First-principles data

crystal & symmetry & lab value & theory & remark & result \\
\hline
ZnGa2TiO6 & Cm & - & PET-MAD, harmonic, on a structure that the potential relaxed and DFT didn't & - & frequency of the softest zone-centre optic mode with a machine-learning interatomic potential (negative when imaginary) -150 cm⁻¹; maximum phonon frequency at Γ from a machine-learned interatomic potential (no NAC) 779 cm⁻¹; MLIP-predicted frequency of the softest cell-doubling mode (negative for an unstable mode) -150 cm⁻¹; most negative phonon frequency (MLIP, 0 if no imaginary modes) -150 cm⁻¹; upper limit of the phonon spectrum predicted by an ML potential 795 cm⁻¹ \\
AlMgN$_3$Sr$_2$ & C2/c & - & r2SCAN & - & magnetic moment 0.00 μB/atom \\
S$_3$Sn$_4$Te (310) surface & Pm$\bar{3}$m & - & r²SCAN+rVV10 & perhaps lowered by a distortion & surface energy σ 0.18 J/m² \\
SrLaCuN2 & I41/amd & - & r2SCAN & - & magnetic moment 0.00 μB/atom \\
BaCu$_3$PSe$_5$ & P$\bar{1}$ & - & r2SCAN & - & average volume per atom 23.7 Å³ per atom \\
Sc2Si5Sb3 & P21/m & - & r²SCAN+rVV10 & - & ρ$_{calc}$ 4.17 g/cc; energy above the convex hull of competing phases 64 meV atom⁻¹; E$_{coh}$ per atom 4.48 eV atom⁻¹; D(E$_F$) 0.08 per eV per atom \\
cotunnite-type O$_2$Ti & - & O2Ti (phase not stated): shear modulus = 111 GPa, Young's modulus = 280 GPa (typical, dense ceramic) & r2SCAN & - & modulus of rigidity 59 GPa; elastic modulus 159 GPa \\
La$_3$SbSe$_4$Sr & Pnma & - & r2SCAN & - & ρ$_{calc}$ 5.53 g/cc; E$_{coh}$ per atom 4.98 eV atom⁻¹ \\